First-principles data

When a Ge atom occupying a Si lattice site in low quartz (silicon(IV) oxide) is calculated with DD-RSH-CAM (remark: this charge state isn't settled), the distance from the Ge atom to its nearest neighbour, O (charge +1) is 1.67 Å, the displacement of the Ge atom from the lattice site (charge +1) is 0.23 Å, the distance from the Ge atom to its nearest neighbour, O (charge 0) is 1.70 Å, the displacement of the Ge atom from the lattice site (charge 0) is 0.05 Å, the distance from the Ge atom to its nearest neighbour, O (charge -2) is 1.78 Å and the displacement of the Ge atom from the lattice site (charge -2) is 0.47 Å.
When a Ge atom occupying a Pb lattice site in tetragonal lead titanium oxide is calculated with r2SCAN, the distance from the Ge atom to its nearest neighbour, O (charge +2) is 1.80 Å, the displacement of the Ge atom from the lattice site (charge +2) is 1.32 Å, the distance from the Ge atom to its nearest neighbour, O (charge +1) is 1.91 Å, the displacement of the Ge atom from the lattice site (charge +1) is 0.80 Å, the distance from the Ge atom to its nearest neighbour, O (charge 0) is 2.10 Å and the displacement of the Ge atom from the lattice site (charge 0) is 0.50 Å.